[DFT (PBE)] Ti2O3 in R-3c, (0001) face, 4.6 Å slab (remark: doubtful: it includes the strain energy of another functional's geometry): γ_surf = 1.2 J m-2